Compound & Symmetry & System & Functional & Remark & Result \\
\hline
La$_4$Co$_2$ZnCd$_2$ & Pm, monoclinic & - & MS1 & - & DOS near E$_F$ (about ±0.4 eV) 0.799 states/eV per atom \\
CdIrSn$_2$ & Cmcm, orthorhombic & - & SOGGA & - & DOS near E$_F$ (about ±0.4 eV) 0.318 states/eV per atom \\
mitrofanovite Pt$_3$Te$_4$ & - & - & optB88-vdW & - & DOS near E$_F$ (about ±0.4 eV) 0.343 states/eV per atom \\
Pt$_3$CuAl$_2$ & P4/mmm, tetragonal & Zn$_{\mathrm{Cu}}$ defect, 1/4 substitution & PBEsol & - & DOS near E$_F$ (about ±0.4 eV) 0.310 states/eV per atom \\
In & I4/mmm & Li substituting for In, 1 in 32 & PBEsol & - & DOS near E$_F$ (about ±0.4 eV) 0.427 states/eV per atom \\
HfIr$_2$Zn & Fm$\bar{3}$m, cubic & V$_{\mathrm{Hf}}^{×}$ defect, cell size N$_{atoms}$ = 32 & LDA+SOC & doubtful & DOS near E$_F$ (about ±0.4 eV) 0.353 states/eV per atom \\
HfTa$_4$VC$_4$ & P2/m, monoclinic & N$_{\mathrm{C}}$ defect (next to 2 Hf, 3 Ta and 1 V), 1/16 substitution & HISS & - & DOS near E$_F$ (about ±0.4 eV) 0.259 states/eV per atom \\
V$_5$Al$_2$C$_3$ & R$\bar{3}$m, rhombohedral & v$_{\mathrm{C}}^{×}$ defect (site 1 of 2), cell size N$_{atoms}$ = 40 & r2SCAN & - & DOS near E$_F$ (about ±0.4 eV) 0.532 states/eV per atom \\
V6RuCo & Pm-3 & Cu substituting for Co, 1 in 4 & r2SCAN & - & DOS near E$_F$ (about ±0.4 eV) 0.863 states/eV per atom \\
ScInMnSe$_3$ & Cmcm, orthorhombic & - & PBEsol & not the ground state & DOS near E$_F$ (about ±0.4 eV) 0.309 states/eV per atom; near-E$_F$ spin polarization -29.84 %; G$_{VRH}$ 21.40 GPa; isotropic Young's modulus in the Voigt–Reuss–Hill (VRH) scheme 52.12 GPa; maximum site-projected spin moment 3.830 Bohr magnetons; Voigt-Reuss-Hill Poisson ratio ν$_{VRH}$ 0.218 \\
TaIrSi & Pnma, orthorhombic & - & r2SCAN+D3(BJ)-ATM & - & DOS near E$_F$ (about ±0.4 eV) 0.266 states/eV per atom \\
Ba2CaPd3Bi4 & P-4m2 & - & r2SCAN+SOC & - & DOS near E$_F$ (about ±0.4 eV) 0.437 states/eV per atom \\
Y$_3$Ag$_8$ & C2/m, monoclinic & - & HISS & - & DOS near E$_F$ (about ±0.4 eV) 0.370 states/eV per atom \\
Fe$_3$PtPdNi$_3$ & P4mm, tetragonal & Ag$_{\mathrm{Pd}}$ defect, 1/4 substitution & PBEsol & - & DOS near E$_F$ (about ±0.4 eV) 1.014 states/eV per atom; near-E$_F$ spin polarization -43.48 %; net spin magnetization integrated over the cell 43.04 Bohr magnetons; maximum site-projected spin moment 2.901 Bohr magnetons \\
TmAuSn & F-43m & Zr substituting for Tm, 1 in 8 & PBEsol & - & DOS near E$_F$ (about ±0.4 eV) 2.281 states/eV per atom; near-E$_F$ spin polarization -83.67 %; net spin magnetization integrated over the cell 10.64 Bohr magnetons; maximum site-projected spin moment 1.445 Bohr magnetons \\
Zr$_3$Ti$_3$Sn$_2$Si & P$\bar{6}$2m, hexagonal & Mn$_{\mathrm{Zr}}$ defect, 1/9 substitution & HSE06 & - & DOS near E$_F$ (about ±0.4 eV) 0.328 states/eV per atom; near-E$_F$ spin polarization 1.76 %; net spin magnetization integrated over the cell 3.628 Bohr magnetons; maximum site-projected spin moment 4.339 Bohr magnetons \\
CaPdSn$_2$ & Cmcm, orthorhombic & - & SOGGA & - & DOS near E$_F$ (about ±0.4 eV) 0.364 states/eV per atom \\
CaPtAl & Pnma, orthorhombic & - & HSEsol & - & DOS near E$_F$ (about ±0.4 eV) 0.410 states/eV per atom \\
ZrSe$_3$ & P2$_1$/m, monoclinic & Bi$_{\mathrm{Se}}$ defect (site 3 of 3), 16.7% Bi-doped & rVV10 & - & DOS near E$_F$ (about ±0.4 eV) 0.396 states/eV per atom \\
SrLa$_3$Ti$_4$O$_{12}$ & Pmm2, orthorhombic & - & r2SCAN & - & DOS near E$_F$ (about ±0.4 eV) 0.383 states/eV per atom \\
BaSrRhO$_3$ & C2/m, monoclinic & N$_{\mathrm{O}}$ defect (site 2 of 3), 1/18 substitution & WC & - & DOS near E$_F$ (about ±0.4 eV) 0.541 states/eV per atom \\
CoAlSi & P2$_1$/m, monoclinic & Pd$_{\mathrm{Co}}$ defect, 1/12 substitution & r2SCAN & doubtful: the cell may not be fully relaxed & DOS near E$_F$ (about ±0.4 eV) 0.430 states/eV per atom \\
ZrNb$_2$C$_3$ & Immm, orthorhombic & N$_{\mathrm{i}}^{×}$ defect, cell size N$_{atoms}$ = 30 & r2SCAN+SOC & - & DOS near E$_F$ (about ±0.4 eV) 0.297 states/eV per atom \\
Sc$_5$Te$_3$ & P$\bar{3}$1m, trigonal & - & HSE06 & - & DOS near E$_F$ (about ±0.4 eV) 0.605 states/eV per atom \\